Calculated properties

* Mn2InGe in P4/mmm: PET-OMat-S (machine-learned potential) second-order elastic constant C$_{44}$ 32.34 GPa, polycrystalline Poisson's ratio ν (Hill average) 0.392, longitudinal sound speed in the polycrystalline material 3.565 km s⁻¹, transverse wave speed c$_{T}$ in a polycrystalline solid 1.502 km s⁻¹, Θ$_{D}$ (elastic) 204.1 K
* Ca2HgO3 in Immm: BLYP m$_{e}$* 0.31 m0
* AgC2N3 in Pnma, +3% biaxial strain in the (001) plane, other dimensions held: HSE06 calculated energy band gap 4.92 eV
* C$_{4}$H$_{16}$B$_{5}$NO$_{11}$ in P1, +1.5% biaxial strain in the (001) plane, other dimensions held: r2SCAN+rVV10 (remark: doubtful: the cell isn't fully relaxed) calculated minimum direct band gap 5.997 eV